DFT results

Calculations on the titanium-nitrogen pair (Ti(Zr)–N(O)) in monoclinic ZrO2 (charge 0, spin 1/2, on the O site with 3 Zr at a mean 2.09 Å, about C1 symmetry, nucleus: O with 3 Zr at 2.05 to 2.16 Å, 2.83 Å from the atom with the most spin) with DFT-HSE06 (remark: this charge is never the stable one) yield an a_iso(¹⁷O) of -5.12 MHz, an anisotropic ¹⁷O hyperfine coupling constant b (A∥ = a + 2b) of -3.76 MHz, a ¹⁷O quadrupole coupling constant of -0.59 MHz, an EFG asymmetry parameter η of 0.88, a Voronoi spin population of the atom of 0.022 electrons and a s-orbital spin population in the atom's PAW sphere of 0.001 electrons.
With r²SCAN+rVV10, we obtain for interfacial Pd in the Cu(111)/two-layer graphene coincidence supercell (one solute atom per 0.66 nm², matched at 12:13 surface cells, rotated by 16.1°, graphene strained by -1.5% and -1.5%) (remark: not checked against measurements; an idealized interface, with no sites tried inside the graphene) a free-surface segregation energy of a solute from a substitutional site in bulk Cu to the Cu fracture surface (negative if bound) of -0.17 eV.